Simulation summary

DFT-r2SCAN predicts that Al11O15N (space group P1) has an electron density of states mass of 0.40 m_e, an effective density of conduction states at 300 K of 6.3e+18 per cm³, a distance to the next conduction band of 1.72 eV, a hole mass of 3.4 m_e, a hole density of states mass of 7.5 m_e and an effective density of valence states at 300 K of 5.2e+20 per cm³.